Simulation summary

According to RPBE, sigma-5 (210)[001] symmetric tilt grain boundary in fcc Cu with Se impurity (one solute atom per 0.86 nm²) (remark: the same calculation in r2SCAN missed its lab check) has a solute segregation energy to the lowest-energy site from a substitutional site in bulk Cu (negative if bound) of -0.77 eV.